DFT results

Cd3Zn2Se3Te2 (Cm, no. 8), uniaxial strain ∥ [100]: -1.5% by PET-OMat-S (machine-learned potential) => atomic volume 29 Å³ per atom
YSi2 (yttrium silicide) (P6/mmm, no. 191), +2% uniaxial deformation along [0001], cell otherwise fixed by SevenNet-l3i5 (machine-learned potential) => energy difference ΔE with respect to the unstrained lattice 3.229 meV per atom, tension-positive uniaxial stress 2.641 GPa
LiSr2CuO4 (lithium strontium copper oxide) (P4/mmm, no. 123) by GW (G0W0@LDA) => calculated direct band gap 2.369 eV
Hf3PAs (Cmcm) by SevenNet-l3i5 (machine-learned potential) (remark: doubtful: it relaxed to a cell whose proportions differ from the given one's by over 8%) => atomic volume 20 Å³ per atom
Sr4Zr3O10 (strontium zirconium oxide) (I4/mmm, no. 139), uniaxial strain ∥ [110]: -1% by DFT-r2SCAN => atomic volume 15 Å³ per atom
CaS2 (calcium sulfide) (Pna21, no. 33) by OFR2 (remark: doubtful) => directionally averaged hole effective mass (harmonic mean) 0.745 m₀
CaAgAsS4 (C2, no. 5) by DFT-PBEsol (remark: doubtful: the cells may differ in a second way, such as a distortion that only some of them made, so their differences needn't come from the stated change) => energy relative to the I-4 ordering with 100% unlike pairs -25.76 meV per atom
Pb3Cd2S5 (lead cadmium sulfide) (C2/m, no. 12) by DFT-HSE06 => unit-cell parameter a 12.67 Å, b lattice parameter 5.877 Å, cell length c 9.004 Å, calculated density 6.920 g/cm³, average distance from each atom to its closest neighbor 2.731 Å, interaxial angle β in the conventional cell 133.9 deg
WPtGe (tungsten platinum germanide) (Pnma, no. 62) by DFT-r2SCAN => DOS within ~0.4 eV of E_F 0.570 states/eV per atom, shear modulus (VRH average) 70.63 GPa, E_VRH 193.2 GPa, Poisson's ratio (Hill) 0.368, polycrystalline P-wave velocity 4.529 km/s, transverse elastic wave velocity in the polycrystal 2.073 km/s
MgZnV2O6 (magnesium zinc vanadium oxide) (Amm2, no. 38), parallel magnetic moments by DFT-r2SCAN => atomic volume 14 Å³ per atom
Ba4NiAsO8 (Cmmm, no. 65), lattice parameters set to Ba4NiSbO8 values by DFT-r2SCAN => magnetic moment per atom 0.1 μ_B/atom
Ni6IrCo (P4/mmm) by DFT-PBEsol => DOS within ~0.2 eV of E_F 1.701 states/eV per atom, spin polarisation of the electronic states near the Fermi level -50.62 %, maximum local spin moment 1.743 Bohr magnetons